Calculations on the reaction [C4H12NSi]* + Ru(PhEt)(Et-chd) → [C4H12NSi]Ru(PhEt)* + Et-chd (Ru(PhEt)(Et-chd) = (1-ethyl-1,4-cyclohexadiene)(ethylbenzene)ruthenium) at a full inhibitor layer of bis(dimethylamino)dimethylsilane (bound by SiMe2(NMe2)2 + H* → SiC4H12N* + C2H7N; 2.1 per nm²) on amorphous SiO2 with 4.1 OH/nm² (1.45 nm² cell) with optB88-vdW//r²SCAN+rVV10 (remark: not checked against measurements; one patch of a glass that a learned potential made; the separated products may be too high; the slab has a lower form) yield a ΔE, separated reactants → separated products of 1.95 eV.